Computed values

[r2SCAN+rVV10] freestanding (101)-oriented ZrO2 thin film 6 cation layers thick, cut from the ferroelectric orthorhombic Pca2_1 phase, c as the polar axis, uptake of 3 H2O per surface plus transfer of 1 H⁺ from the positive to the negative surface, cell area 37 Å² (remark: not checked against measurements; sensitive to the arrangement of H; the k-mesh can miss a band edge): E_ea relative to the bulk conduction-band edge (positively polarised face) = 1.07 eV, electron affinity from the bulk CBM at the negative polar surface = 1.39 eV
[optB88-vdW//rev-vdW-DF2] the reaction HfCp2* → Hf(cyclo[CCHCHCHCH])(Cp)* + H* on Si-terminated HfSi(210) (axes b < c < a) (remark: this method puts whole depositions too far uphill): ΔE_rxn (species adsorbed separately) = -0.46 eV
[HSE06] amorphous Al2O3 on amorphous InGaZn4O7, O atom (bonded to 3 Al at 1.73 to 1.86 Å; 2.7 Å from the defect's centre; 4.4 Å into the amorphous Al2O3 from the interface) at an O vacancy with added H (charge +3; 2.6 Å into the amorphous Al2O3 from the interface) in a stack (remark: one small model of the interface; includes a wider rearrangement of the stack; atoms move off their sites; the passivant doesn't stay bonded at the defect): IAO partial charge on O in the ground state = -0.90 e
[collision-limit rate theory on CCSD(T)//ωB97X-D3(BJ)] gas-phase reaction Zr(NH2)3Cl + NH3 → Zr(NH2)4 + HCl (remark: the same calculation in ωB97M-V missed its lab check on rates; no saddle was found, and the real rate may be far lower): upper bound on log10(k_∞/cm³ molecule⁻¹ s⁻¹) at 100 °C = -24.6, upper bound on log10(k_∞/cm³ molecule⁻¹ s⁻¹) at 200 °C = -21.3, upper bound on log10(k_∞/cm³ molecule⁻¹ s⁻¹) at 300 °C = -19.1, upper bound on log10(k_∞/cm³ molecule⁻¹ s⁻¹) at 400 °C = -17.5
[HSE06] As dangling bond (backed by two Ga) with O in place of the As near the interface of Al2O3 on As-terminated GaAs(001), top interface Al2O3/GaAs(001) with As termination, no. 1, 0.7 Å on the GaAs side (remark: one site in one model; the defect moves or rebonds away from this site; its depth differs with its charge): net magnetic moment (spin only) in charge state +2 = 0.00 Bohr magnetons, O–As bond length, the shortest bond of the O atom, in charge state +2 = 1.784 Å, IAO partial charge on O (charge state +2) = -0.80 e
[PBE0-D3(BJ) on r2SCAN+rVV10 geometries] glassy La2Si2O7, reaction Si-O + H2 → Si-H + H-O of one molecule with one Si-O bond, lowest among the bonds of this kind examined (remark: barely checked against measurements; a learned potential made the glass; probably about 0.2 eV too low, to judge by coupled cluster on molecules; the search is unsure in glasses with a metal; the attacked bond doesn't fully break): E_TS (vs. free gas + empty glass) = 1.07 eV
[r2SCAN] amorphous phase of In-Ga-Zn-O with 2:1:3 cation stoichiometry, Zn atom (bonded to 4 O; 2.10 Å from the defect) at an O vacancy (charge +2; the missing O was bonded to 2 In and 1 Zn; nearest metals Zn at 2.1 Å, In at 2.4 Å, In at 2.8 Å, Zn at 3.1 Å and Zn at 3.1 Å) (remark: such values missed their lab check; a learned potential made the glass; includes a lasting rearrangement of the glass): C_Q (e²qQ/h) of ⁶⁷Zn = -14.2 MHz, asymmetry parameter η of the electric field gradient tensor = 0.86
[rev-vdW-DF2 with HSE06 band edges] GaAlSb2 [P-4m2], interstitial O, an ordered alloy, with the pure elements as reservoirs (remark: a lower state may be missing; not checked against measurements): defect formation energy E^f for a mid-gap Fermi level = -1.97 eV, defect charge state q (E_F at midgap) = 0.00 e
[r2SCAN on HSE06 geometries] β-Si3N4, Os incorporated on the Si sublattice, charge +1, spin 1/2, about Cs symmetry, nucleus: N with 2 Si at 1.75 Å and 1 Os at 1.96 Å, 1.96 Å from the atom with the most spin: ¹⁴N quadrupole coupling constant e²qQ/h = -2.84 MHz, Voronoi atomic spin population ρ = 0.031 electrons
[HISS] hexagonal La2O3 [P-3m1], Si incorporated on the La sublattice, total spin moment of 1 μB in the 0 charge state and 0 μB in the -1 charge state, with a metastable structure in the -1 charge state (remark: one charge is never the lowest (negative U); depends on the cell's size; this method missed its lab check): transition level ε(0/1-) measured from the VBM = 5.53 eV, transition level ε(0/1-) measured down from the CBM = 0.36 eV
[r2SCAN] self-trapped holes (a peroxide at charge +2) in amorphous In-Ga-Zn oxide (In:Ga:Zn = 2:3:1), on atoms within a few Å of an O site at the top of the valence band, originally bonded to Ga at 1.86 Å, Zn at 1.88 Å, In at 2.06 Å (remark: a learned potential made the glass; not checked against measurements, and a related check on crystals missed; a single hole may be bound too weakly; one site in one model; a lower form of another sort isn't counted; the holes would rather be in the valence band): effective correlation energy U_eff = -0.33 eV
[r2SCAN] hexagonal V2AlC [P63/mmc], Cd diffusing by the vacancy mechanism, replacing aluminum, with an aluminum-site vacancy as its partner (remark: this method missed its lab check): Q at fixed vacancy concentration = 0.81 eV
[r2SCAN ΔSCF on r2SCAN+rVV10 geometries] hydroxyl-covered (0001) face of alpha-Al2O3 bearing 15.3 bridged OH groups per square nanometre, surface O atom (bonded to 2 Al, and to Al of the adsorbate; accepting an H bond from O; level with the adsorbate-free surface's top heavy atom) beside the adsorbed product of the step O-AlEt2* + O3 → O-AlEt(CH2CH2-OOOH)* (earlier: AlEt3 monomer binds at O-H and loses Et as C2H6), adsorption density 0.73 nm⁻² (remark: its lab check passed, but had no case like this; the product may have lower forms): binding energy E_b of the oxygen 1s level with respect to the vacuum level of the surface without adsorbates (calibrated to one measured line) = 533.80 eV, O 1s binding energy shift relative to the substrate peak = -0.44 eV, O 1s core-level shift excluding final-state screening, relative to the same line of the substrate = -0.65 eV, ΔBE_final(O 1s) vs. substrate peak = 0.21 eV
[ωB97M-V/SMD//B3LYP-D4] second transition state for H3PO4-assisted hydrolysis of the Si–N bond in the silicon nitride cluster model Si(NHSiH3)2F-NHSiH3 in aqueous solution, 3 further explicit waters, etchant at 1 mol/L, associative path; at this point: H transfer: bond order (Wiberg) of the Si–N linkage to the departing fragment = 0.63, IAO partial charge of the central Si = 1.77 e, intrinsic atomic orbital (IAO) charge of the departing nitrogen = -1.09 e
[r2SCAN] substitutional nitrogen (N_O) with additional fluorine near the a-SiO2/a-InGaZnO4 heterointerface, depth in a-InGaZnO4 = 6.5 Å, relative to interface 1 (remark: one site in one model; its depth differs with its charge; not checked against measurements): binding energy E_b referenced to an isolated F atom, positive for a bound state, with the defect charge unchanged at -1 = 3.04 eV, detachment energy of fluorine as a free atom when the Fermi level lies at the conduction band edge of amorphous InGaZnO4 = 3.81 eV
[r2SCAN] amorphous In-Ga-Zn oxide (In:Ga:Zn = 1:3:6), O atom (bonded to 2 Ga and 1 Zn; 3.61 Å from the defect) at interstitial H (charge +1; as a hydroxyl; nearest metals Zn at 2.5 Å, Ga at 2.7 Å, In at 2.8 Å, Zn at 3.0 Å and Zn at 3.1 Å) (remark: not checked against measurements; a learned potential made the glass; without the cell's charged background, about 0.2 eV higher per unit of positive charge; with the core hole its sign may differ): initial-state O 1s binding energy relative to the average for oxygen in the defect-free film = 0.17 eV, initial-state chemical shift of the O 1s XPS binding energy from the same atom's defect-free value = -0.07 eV